{"formula": "LaYAg2", "sg": "Fm-3m", "xc": "DFT-PBEsol", "remark": "without LO-TO splitting", "highest phonon wavenumber at q = 0 (without LO–TO splitting) [cm-1]": 124}